Computed values

bare (010) face of beta-Ga₂O₃, surface Ga atom (bonded to 3 O, and to Cl of the adsorbate; 0.1 Å below the adsorbate-free surface's top heavy atom; Ga-O 1.80 to 1.88 Å, Ga-adsorbate Cl 2.27 Å) beside reacted SiHCl3 (split into Cl2HSi (on Ga and O) and Cl (on Ga)), coverage = 0.73/nm2 | r²SCAN ΔSCF on r²SCAN+rVV10 geometries (remark: its lab check passed, but had no case like this; the surface is metastable, as it has a lower form; other products may be lower) | Ga 2p3/2 binding energy shift relative to the substrate peak 0.98 eV | ΔBE_initial(Ga 2p3/2) vs. substrate peak 1.03 eV | final-state component of the Ga 2p3/2 CLS (referenced to the substrate line) -0.05 eV
Janus monolayer of SnS-type Ge₂SSe with the GeS half above and the GeSe half below, polar initial guess, then relaxed | r2SCAN meta-GGA (remark: not checked against measurements) | effective charge per metal atom averaged over the polar displacement 4.1 e
Mo on Al sites at the (211) twin boundary in θ-CuAl₂, Al substitutional site, 1.5 Å off the boundary plane, 1 solute/0.74 nm² | r2SCAN meta-GGA (remark: not checked against measurements) | impurity segregation energy with respect to a substitutional lattice site in bulk CuAl₂ (negative if bound) -0.38 eV
zinc-blende SiGe, vacancy-P pair (VSi–PSi), ordered compound, not a random alloy, M_tot(q = -2) = 1 μB, M_tot(q = -3) = 0 μB | HSE06 hybrid DFT (remark: the same atoms are lower as another defect; such values missed their lab check) | E_rel (q = -2, from the q = -3 geometry) 0.12 eV | S (q = -2, from the q = -3 geometry) 9.5 | ħΩ (charge -2, -2/-3 configuration coordinate) 13 meV | E_rel (q = -3, from the q = -2 geometry) 0.14 eV | S (q = -3, from the q = -2 geometry) 10 | ħΩ (charge -3, -2/-3 configuration coordinate) 13 meV
O vacancy near the amorphous ZrO₂/amorphous SiO₂ interface, 5.6 Å from interface 2 in a-SiO₂, coordinated by 2 Si | HSE06 hybrid DFT (remark: one site in one model; shallow levels aren't counted; includes a wider rearrangement of the stack) | stable charge state q at E_F = E_V (amorphous ZrO₂) 2 e | stable defect charge for the Fermi level at the bottom of the conduction band of amorphous ZrO₂ 0.00 e
the reaction SiH2I2* → SiHI2* + H* on Si/Ti-terminated C54-TiSi2(131) (axes a < b < c) | optB88-vdW//rev-vdW-DF2 (remark: the same calculation in rev-vdW-DF2 missed its lab check; an adsorbate has partly split; it probably has a faster way to split) | E_a from the adsorbed reactant 0.40 eV
cubic boron nitride, Fe substitutional on B (FeB), charge -1, spin 2, about D2d symmetry, nucleus: Fe with 4 N at 1.84 Å, part of the defect and with the most spin | PBEsol on HSE06 geometries (remark: transition-metal guests' couplings missed their lab check; not a gapped ground state in this method; the orbital term is left out, and may be large) | isotropic component of the ⁵⁷Fe A tensor -8.78 MHz | axial component T of the ⁵⁷Fe hyperfine tensor (A∥ = a_iso + 2T) 1.35 MHz
Ru(0001), with a quarter layer of O in hcp hollows (2×2), gain peak (mostly the antisymmetric C-H stretch of CH3 bonded to Pt) in the infrared difference spectrum (after less before, reacting groups only, field normal to the surface, 20 cm-1 line width) of the step Pt(MeCp)Me3 → Pt(MeCp)Me2* + Me*, 1.0 nm² cell | r²SCAN+rVV10 (remark: not checked against measurements; the product may have lower forms) | IR intensity gained per cell (single-line equivalent at equal height) 9.4 km/mol
the reaction IrCl3* + Zn* → IrCl2* + ZnCl* on Ir(111) precovered with 15.5 Zn per nm², 1.03 nm² cell | rev-vdW-DF2 (remark: this method missed its lab check on clean surfaces' barriers; it may split as it lands; the path may rise further; the barrier may be too low, as DFT didn't follow the whole path; only an estimate, as no saddle converged; the top lies below the separated reactants or products) | reaction barrier referenced to the separately adsorbed reactants -0.69 eV
bare CoSi2(111), ending in a Si-Co-Si trilayer, ordered monolayer of the amine C8H19N (R-NH2 → RNH2*, R = octyl) | r²SCAN+rVV10 on rev-vdW-DF2 geometries (remark: this kind of calculation missed its lab check; at one density or more, not every molecule is bonded to the surface) | energetically most favorable coverage on a per-molecule basis (out of 3.28, 4.1 and 5.47) 3.28 molecules/nm²
HfZrO4 [P21], K on Hf's site, an ordered alloy, with the pure elements as reservoirs | rev-vdW-DF2 with HSE06 band edges (remark: not checked against measurements) | energy of defect formation with the Fermi level at the gap centre 7.73 eV | most stable charge state with the Fermi level at midgap -3 e
H-saturated Si(100)-2×1 (two H per dimer, one on each Si), band of the bend of SiH bonded to three Si (8 modes per cell) at the reacting site after the step Si-H* + Ru(EtCp)(dmpd) → Si-Ru(EtCp)* + Hdmpd (dmpd = 2,4-dimethylpentadienyl), cell covering 1.2 square nanometres | r²SCAN+rVV10 (remark: the product may have lower forms) | lowest harmonic frequency in the band 598 cm⁻¹ | max. harmonic freq. in the band 642 cm⁻¹
GaN(0001) with 75% OH and 25% H₂O on the top-layer Ga sites, C atom (in C5H16NSi, which has no bond to the surface; bonded to 3 H and Si; C-Si 1.87 Å) of reacted SiMe3(NMe2) (turned into C5H16NSi (with H from the slab, with no bond to the surface)), coverage = 0.95/nm2 | r²SCAN ΔSCF on r²SCAN+rVV10 geometries (remark: not checked against measurements; the slab has an unscreened polarization field; the surface is metastable, as it has a lower form; other products may be lower) | C 1s core-electron binding energy (CEBE) relative to that of C with 3 H and one Si as bonded neighbours in the free Me3SiNMe2 molecule 1.07 eV | initial-state term of the carbon 1s core-level shift (CLS), taking carbon bonded to 3 H and Si in an isolated (CH₃)₃SiN(CH₃)₂ molecule as zero 1.86 eV | final-state component of the C 1s CLS vs C bonded to 3 H and Si in Me3SiNMe2(g) -0.79 eV
pristine monoclinic HfO₂(001), surface O atom (bonded to H and 2 Hf; 0.2 Å above the adsorbate-free surface's top heavy atom) beside reacted HCOOH (split into CHO2 (on Hf) and H (on O)), coverage = 0.95/nm2 | r²SCAN on r²SCAN+rVV10 geometries (remark: the surface is metastable, as it has a lower form; other products may be lower) | Bader atomic charge q(O) in the electronic ground state -1.30 e | net Bader charge of the core-ionized oxygen atom, core-hole charge included -0.79 e
amorphous In-Zn oxide (In:Zn = 2:1), Zn atom (bonded to 3 O; to 4 O without the defect; 3.25 Å from the defect) at interstitial H (charge -1; as a hydroxyl; nearest metals In at 2.2 Å, In at 2.5 Å, Zn at 2.5 Å, In at 2.9 Å and Zn at 3.2 Å) | HSE06 on r²SCAN geometries (remark: such values missed their lab check; a learned potential made the glass; it may ionize in a larger cell; metals trap two of the electrons, and in HSE06 such forms are almost never as stable as charge +1) | ⁶⁷Zn quadrupolar coupling constant C_Q 49.5 MHz
alpha-quartz silicon dioxide [P3₂21, no. 154], Mg-C pair (MgSi–CO), most stable configuration of each charge state | r2SCAN meta-GGA (remark: the spin is unsure; its two charges lie on unlike sites or axes; not checked against measurements) | (0/-1) acceptor level above the valence band 4.34 eV